{"compound": "SrHg₂O₂Cl₂", "space_group": "P2₁/c", "method": "r2SCAN meta-GGA", "electrons per atom (filled shells, Hg 5d)": 9.8, "band centre from the valence band top (filled shells, Hg 5d) [eV]": -5.20, "electrons per atom (filled shells, O 2p)": 5.1, "band centre from the valence band top (filled shells, O 2p) [eV]": -2.09, "electrons per atom (filled shells, Cl 3p)": 5.8, "band centre from the valence band top (filled shells, Cl 3p) [eV]": -1.55}
{"compound": "MgAg₂Au₂", "space_group": "C2/m", "method": "r2SCAN meta-GGA", "colour CIELAB (L*)": 91, "colour CIELAB (a*)": 0.00, "colour CIELAB (b*)": 15, "colour CIELAB (C*)": 15}
{"compound": "FrTmHgSe₃", "space_group": "Cmcm", "method": "r²SCAN+rVV10", "hole mass (along a) [m_e]": 0.28, "hole mass (along c) [m_e]": 1.2, "hole mass (along b) [m_e]": 7.1}
{"compound": "Y2Zn3", "space_group": "Cmcm", "method": "r2SCAN meta-GGA", "magnetisation [T]": 0.046, "spin polarisation at Fermi level [%]": 21}
{"compound": "La2YSi2", "space_group": "P4/mbm", "method": "r2SCAN meta-GGA", "resistivity times mean free path along worst axis [×10⁻¹⁶ Ω m²]": 39.6, "spin polarisation of current [%]": 21}
{"compound": "KYbMo₂O₈", "space_group": "Pbcn", "method": "r2SCAN meta-GGA", "formation energy [eV per atom]": -2.53}
{"compound": "Nb₃C₂S", "space_group": "P6₃/mmc", "method": "r2SCAN meta-GGA", "permittivity at 633 nm (ε1)": -15, "permittivity at 633 nm (ε2)": 24}
{"compound": "rock-salt NpSe", "method": "r²SCAN+rVV10", "electrons per atom (filled shells, Np 6d)": 2.3, "electrons per atom (filled shells, Np 5f)": 4.3, "band centre from the Fermi level (filled shells, Np 5f) [eV]": -1.31, "electrons per atom (filled shells, Se 4p)": 4.3, "band centre from the Fermi level (filled shells, Se 4p) [eV]": -4.82}
{"compound": "Y₂InN", "space_group": "P6₃/mmc", "method": "r2SCAN meta-GGA", "mean Bader charge (Y) [e]": 1.66, "mean Bader charge (In) [e]": -1.27, "mean Bader charge (N) [e]": -2.05}
{"compound": "Mn₅Al", "space_group": "C2/m", "method": "r2SCAN meta-GGA", "magnetic moment [μB per atom]": 0.00}
{"compound": "VNi₆Al₃", "space_group": "P2₁/m", "method": "r2SCAN meta-GGA", "states at the Fermi level [per eV per atom]": 0.57}
{"compound": "Hf2ZrRh4Si4", "space_group": "Immm", "method": "r2SCAN meta-GGA", "resistivity times mean free path along worst axis [×10⁻¹⁶ Ω m²]": 28.8}
{"compound": "YScRhPt", "space_group": "P4mm", "method": "r2SCAN meta-GGA", "volume [Å³ per atom]": 18.8}
{"compound": "Ce₃TiO₇", "space_group": "Cmcm", "method": "r²SCAN+U", "volume [Å³ per atom]": 13.9}
{"compound": "SrEu₂(AsO₄)₂", "space_group": "R3̄m", "method": "r2SCAN meta-GGA", "magnetisation [T]": 0.91}
{"compound": "K2LiMnCl6", "space_group": "P-3m1", "method": "r²SCAN+U+rVV10", "formation energy [eV per atom]": -1.83}